DFT results

AM05 predicts that Mg2ZnO3 in I4/mmm (+2.4% uniaxial strain along [110]) has a calculated E<sub>g</sub> of 2.4 eV.